Bi5La3O8I4Br4 in Cmm2 by DD-RSH-CAM with spin-orbit coupling -> calculated band-gap energy 3.17 eV
Ti12Zr3PdPb16O48 in Pm by HSEsol -> formation enthalpy -2.34 eV per atom
Ta3Co10Ni2Ge in Fmmm by DFT (r2SCAN) -> volumetric mass density 11.76 g cm⁻³, formation energy with respect to competing phases 126 meV/atom, cohesive energy 5.33 eV per atom, D(E_F) 0.66 per eV per atom
Mg2GeSiN4 in Pc by DFT (r2SCAN) -> volume per atom 11.2 Å3/atom